Computed values

At the PBEsol level, the (11-20) surface of Pt2Zn4AlSi (space group P-6m2) (10.4 Å film) shows a density of electronic states g(E) within roughly 0.2 eV on either side of the Fermi level of 0.270 states/eV per atom.
At the LDA level, the (111) face of cubic Ni (nickel) (space group Fm-3m) (d_slab = 18.0 Å) shows a density of electronic states g(E) within roughly 0.2 eV on either side of the Fermi level of 1.752 states/eV per atom, a spin polarization near E_F of -79.98 % and a largest local magnetic moment (spin contribution) of 0.687 μB.